Calculated properties

We ran DFT (r2SCAN) on orthorhombic TaFe3 (Cmcm, no. 63) and found that its density is 11.18 g/cm³, its energy above competing phases is 55 meV/atom, its cohesive energy is 5.50 eV/atom and its states at Fermi level is 0.50 per eV per atom.
When triclinic MoGe3P5 (P-1, no. 2) is calculated with r2SCAN+rVV10, the volume is 18 Å³/atom.
We ran DFT (r2SCAN) on orthorhombic GaNbO3 (Pca2_1, no. 29) and found that its magnetic moment is 0.0 μB/atom.
We ran DFT (r2SCAN) on orthorhombic TiPd3Si3 (Pnma, no. 62) and found that its density is 7.08 g/cm³, its energy above competing phases is 148 meV/atom, its cohesive energy is 4.95 eV/atom and its states at Fermi level is 0.38 per eV per atom.
When Ta4MnC3 (P63/mmc) is calculated with DFT (r2SCAN), the shear modulus is 139 GPa and the Young's modulus is 345 GPa.
We ran DFT (r2SCAN) on monoclinic Al3C2N (P2_1/m, no. 11) and found that its formation energy is -0.6 eV/atom.
We ran r2SCAN+U on rhombohedral MgNi4O8 (R-3m, no. 166) and found that its shear modulus is 74 GPa and its Young's modulus is 183 GPa.
We ran optB86b-vdW on rhombohedral Na4Ba2Pb2Te3 (R-3m, no. 166) and found that its magnetic moment is 0.0 μB/atom.